Calculated properties

At the LAK level, W3MoC4 [Amm2] (under uniaxial strain of +2.25% in the [100] direction) shows a DOS within ~0.2 eV of EF of 0.139 states/eV per atom.

According to SevenNet-0 (machine-learned potential), FeSbI [Pmn21] (remark: doubtful: it relaxed to a cell whose proportions differ from the given one's by over 8%) has a mean atomic volume of 22.5 Å^3/atom.

At the PET-MAD-S 1.6+D3(BJ) (machine-learned potential) level, PbSi2C3 [Imm2] shows a mean atomic volume of 12.5 Å^3/atom.

At the PBEsol level, PtZnSeTe [P4/mmm] (under uniaxial strain of +2.4% in the [110] direction) shows a mean atomic volume of 20.1 Å^3/atom.